Calculated properties

Within PBEsol, Cd2Hg3S2Te3 (Imm2) (at 6 GPa) is found to have a calculated band gap of 0.00 eV.
rutile-type WO₂ (+0.5% biaxial strain parallel to (100)) was studied in PBEsol, where its calculated band gap equals 0.00 eV.
Within r²SCAN, L12 Al₃Ti (+0.75% biaxial strain parallel to (001)) is found to have a calculated band gap of 0.00 eV. Measurements on unstrained Al3Ti (phase not stated) find a band gap of 0 eV (metallic, no gap).
Within r²SCAN0, TeAs2 (P-3m1) (+1.5% uniaxial strain along [1-100], other dimensions held) (remark: doubtful) is found to have a calculated band gap of 0.32 eV.
Pd₂Ca₂TeSeO₁₂ (C2) was studied in HSE06, where its calculated band gap equals 3.54 eV.
Within r²SCAN+D4, SiO₂ (P6₃22) (uniaxial [0001] strain of -2.4%) is found to have a calculated band gap of 6.12 eV. Measurements on unstrained SiO2 (amorphous, fused silica) find a band gap of 8.9 eV.
Within SCAN+rVV10, P₂Br₃I₃ (P-6) (at a pressure of 3 GPa) is found to have a calculated band gap of 0.00 eV.
Within HSE06, Mn₄CaBaAs₄ (Pm) (+1% biaxial strain parallel to (001)) is found to have a calculated band gap of 0.00 eV.
C₂H₈CdI₂N₄Se₂ (P2₁/c) (lattice parameters set to C₂H₈CdI₂N₄S₂ values) was studied in HSE06+D3, where its calculated band gap equals 4.05 eV.
Within PBEsol, Ni2AuZn (P4/mmm) (at 7.5 GPa) is found to have a calculated band gap of 0.00 eV.
C₆H₆N₄O₂ (P-1) (at a pressure of 2 GPa) was studied in DD-r²SCANH, where its calculated band gap equals 5.50 eV.
SiSn (P6₃mc) (+1% biaxial strain parallel to (0001)) was studied in B3PW91, where its calculated band gap equals 1.03 eV.
TiTa4Fe5 (P4/mmm) (-2.4% biaxial strain in the (001) plane) was studied in r²SCAN, where its calculated band gap equals 0.00 eV.
Within HSE03, Pd₂CaSiP (I4mm) is found to have a calculated band gap of 0.00 eV.
Within vdW-DF-cx, Cu₃Ag₅ (I4mm) is found to have a calculated band gap of 0.00 eV.
Within HSE06, Mg2BeZn2Te5 (I-4m2) is found to have a calculated band gap of 2.75 eV.